First-principles data

Compound	Symmetry	Case	Method	Remark	Result
HfZrSe2Te2	P3m1	I substituting for Se (next to 3 Hf), 1 in 8	DFT (LDA)	doubtful	mean density of states in a window of roughly ±0.4 eV centred on EF 0.271 states/eV per atom
HfZrS6	Pm	sheet, 2 layers	DFT (PBE)	doubtful	electron affinity χ 5.12 eV
monoclinic NbSeSBr₂	C2/m	sheet, 2 layers	MACE-MPA-0+D3(BJ) (machine-learned potential)	-	energy of cleavage 0.36 J/m2
orthorhombic W₂MoSi₆	C222	Ta_W defect, 1 in 8	DFT (LDA)	doubtful: it includes the strain energy of another functional's geometry	energy of substitution -0.58 eV